Computed values

Task: estimate the DFT (r2SCAN) result for DyCo2Si2 [I4/mmm].
Answer: average on-site IFC (Dy) 134 N/m, average on-site IFC (Co) 224 N/m and average on-site IFC (Si) 213 N/m